First-principles data

We ran DFT (PBEsol) on Se substituting for Br in Rb2CuAuCl2Br4 [I4/mmm] (1 in 12) and found that its net spin moment of the cell is 1 μB and its largest spin moment on one atom is 0.412 μB.